DFT results

Q: What does r2SCAN+rVV10 give for Fe (110) deposited on Ga₂O₃ (01−12) (corundum type) (remark: this method failed a lab check: a work of adhesion's change between two substrates)?
A: The work of interfacial separation per unit area is 2.19 J/m², the work of adhesion (lesser of the work of separation and twice the metal surface energy) is 2.19 J/m² and the contact angle is 103 degrees.

Q: What does r2SCAN+rVV10 give for AlTi₄N₃ (0001) [P6₃/mmc] deposited on ZrOS (110) [P2₁3]?
A: The shortest nearest-neighbour distance across the interface is 2.03 Å and the dipole-induced potential shift at the interface is 0.584 eV.

Q: What does r2SCAN+rVV10 with HSE06 band edges give for the Cu (100)/ML MoTe₂ junction (remark: this method failed a lab check: a barrier's change between two contacts, against spectra)?
A: The Ec − EF at the interface is 0.542 eV and the EF − Ev at the interface is 0.834 eV.

Q: What does r2SCAN+rVV10 give for TiAl (101) [P4/mmm] deposited on GaPO₄ (10-10) [P3₁21], coincidence cell 3?
A: The shortest nearest-neighbour distance across the interface is 1.88 Å and the dipole-induced potential shift at the interface is 0.377 eV.

Q: What does r2SCAN+rVV10 give for P63/mmc Mg(0001) on P-4m2 Ga2AsP(112) [zincblende (110)]?
A: The shortest nearest-neighbour distance across the interface is 2.62 Å and the dipole-induced potential shift at the interface is -0.569 eV.

Q: What does r2SCAN+rVV10 with HSE06 band edges give for YB₁₂ (100) [Fm-3m] on top of Si (100) [Fd-3m] (remark: this method failed a lab check: a barrier's change between two metals on one substrate)?
A: The Ec − EF at the interface is 0.646 eV and the EF − Ev at the interface is 0.470 eV.

Task: estimate the r2SCAN+rVV10 result for F-43m GaN(110) on P63/mmc BaAgSb(10-10).
Answer: interface separation energy 0.829 J/m², shortest nearest-neighbour distance across the interface 2.32 Å and dipole-induced potential shift at the interface 0.530 eV

Q: What does r2SCAN+rVV10 give for V₂O₅ (001) [P2₁/m] deposited on Rb₂Te (111) [Fm-3m]?
A: The interface separation energy is 1.09 J/m², the shortest nearest-neighbour distance across the interface is 2.67 Å and the dipole-induced potential shift at the interface is 3.88 eV.

Q: What does r2SCAN+rVV10 give for V₂C (010) [Pbcn] deposited on V₂GaC (0001) [P6₃/mmc]?
A: The interface separation energy is 5.12 J/m², the shortest nearest-neighbour distance across the interface is 2.12 Å and the contact potential difference (CPD) is -1.22 eV.

Task: estimate the r2SCAN+rVV10 result for Pr₂O₂S (0001) [P-3m1] deposited on LiCl (100) [Fm-3m], coincidence cell 2.
Answer: interface separation energy 0.837 J/m², shortest nearest-neighbour distance across the interface 1.86 Å and dipole-induced potential shift at the interface -0.965 eV

Q: What does r2SCAN+rVV10 give for ThGe (100) [Fm-3m] deposited on ZnTe (100) [F-43m]?
A: The shortest nearest-neighbour distance across the interface is 2.79 Å and the dipole-induced potential shift at the interface is -0.832 eV.

Q: What does r2SCAN+rVV10 give for YSe (100) [Fm-3m] deposited on BeO (11-20) [P6₃mc] (remark: this method failed a lab check: work of separation)?
A: The interface separation energy is 0.357 J/m².